formula	system	theory	remark	IR intensity per cell with the field normal to the surface [km/mol]
α-cristobalite SiO2(101) with 4.9 single silanols per nm²	band of the torsion of OH bonded to Si (mixed with the C-O stretch of O bonded to Al and C; Al-O stretch of O bonded to Al and C; the higher in wavenumber of 2 such; one mode per cell) at the reacting site after the step O-SiMe3* + AlMe2(OiPr) → O-AlMe(OiPr)* + SiMe4 (earlier: SiMe3(NMe2) binds at O-H and loses NMe2 as HNMe2), 1.6 nm² cell	DFT-PBEsol	not checked against measurements; the product may have lower forms	63
amorphous InGaZnO4 surface with 6.9 OH groups per nm²	band of the bend of OH bonded to Ga and In (the higher in wavenumber of 2 such; one mode per cell) at the reacting site before the step O-H* + O-HfCl3* → (O)2HfCl2* + HCl (earlier: HfCl4 binds at O-H and loses Cl as HCl), cell area 1.2 nm²	DFT-PBEsol	not checked against measurements; one small patch, and a learned potential made the glass	8.8
β-Si3N4(0001) with 6.0 NH2 and 6.0 NH per nm²	band of the wag of NH2 bonded to Hf and Si (mixed with the twist of NH2 bonded to Hf and Si; the highest in wavenumber of 4 such; one mode per cell) at the reacting site after the step N-H* + HfI4 → N-HfI3* + HI, 1.5 nm² cell	rev-vdW-DF2	not checked against measurements; the product may have lower forms	42
pristine Ru(0001)	band of the antisymmetric deformation of CH3 bonded to three Ru (2 modes per cell) at the reacting site after the step SiMe3* → SiMe2* + Me* (earlier: SiMe3(NMe2) dissociates at its bond to NMe2), cell area 1.0 nm²	DFT-PBEsol	not checked against measurements; the product may have lower forms	0.1
otherwise H-covered Si(001)-2×1	band of the C-C stretch of CH bonded to C and Si (one mode per cell) at the reacting site after the step C2H2(g) → C2H2* (at the two atoms of one dimer (bare Si and bare Si)), 2.4 nm² cell	DFT-PBEsol	not checked against measurements; the product may have lower forms	0.1
bare Mo(110)	band of the rock of CH3 bonded to Al and Mo (the lower in wavenumber of 2 such; one mode per cell) at the reacting site after the step AlHMe2 → AlMe2* + H*, 1.1 nm² cell	rev-vdW-DF2	not checked against measurements; the product may have lower forms	1.2
hydroxylated monoclinic HfO2(-111) with terminal and bridging OH densities of 2.3 and 2.3 nm⁻² respectively	band of the Ti-O stretch of O bonded to Hf and Ti (mixed with the bend of OH bonded to two Hf; one mode per cell) at the reacting site after the step O-H* + TiCl4 → O-TiCl3* + HCl, cell area 1.3 nm²	r2SCAN+rVV10	not checked against measurements; the product may have lower forms	97
hydroxylated alpha-Al2O3 (0001) carrying 15.3 × 10¹⁴ bridging OH/cm²	band of the antisymmetric Si-C stretch of CH3 bonded to Si (mixed with the Al-O stretch of OH bonded to two Al; rock of CH3 bonded to Si; 2 modes per cell) at the reacting site after the step O-H* + SiMe3(NMe2) → O-SiMe3* + HNMe2, cell area 1.4 nm²	rev-vdW-DF2	not checked against measurements; the product may have lower forms	9.9
pristine Ir(111)	band of the Mo-Cl stretch of Cl bonded to Mo (one mode per cell) at the reacting site after the step MoO2Cl2 → MoO2Cl* + Cl*, cell area 1.0 nm²	r2SCAN+rVV10	not checked against measurements; the product may have lower forms	49